crystal	space group	system	theory	remark	result
non-crystalline In–Ga–Zn oxide with [In]:[Ga]:[Zn] = 1:2:1	-	In atom (neighbours O at 2.08, 2.20, 2.23 and 2.31 Å; nearest metal Ga at 2.91 Å; 1.47 Å from the defect) with the most spin in its sphere at an O vacancy with one H 3.8 Å away (charge 0; as H on metal; the missing O was bonded to 1 In and 2 Ga; the metals nearest to the vacant site are In at 1.5 Å, Ga at 1.8 Å, Zn at 2.3 Å, Ga at 2.8 Å and Zn at 3.7 Å)	LAK on r²SCAN geometries	a learned potential made the glass; this form is never the stable one in HSE06	spin-up minus spin-down s-electron count in the atomic PAW sphere 0.107 electrons; p-projected spin density integrated over the atomic PAW sphere 0.084 electrons; nd↑ − nd↓ in the atom's PAW sphere 0.003 electrons
HfO2	Pca21	N on O's site next to Sc on Hf's site, charge +1, spin 1/2, on the O site with 3 Hf at a mean 2.10 Å, about C1 symmetry, nucleus: N with 1 O at 1.39 Å, 1 Sc at 2.08 Å and 1 Hf at 2.19 Å, part of the defect and with the most spin	DFT-HSE06	the electron may be partly the host's own	smallest-magnitude principal value of the ¹⁴N hyperfine tensor -9.30 MHz; intermediate-magnitude principal value of the ¹⁴N hyperfine tensor -11.7 MHz; largest-magnitude principal value of the ¹⁴N hyperfine tensor 109 MHz; core-polarization contribution to the ¹⁴N isotropic hyperfine coupling constant -39.9 MHz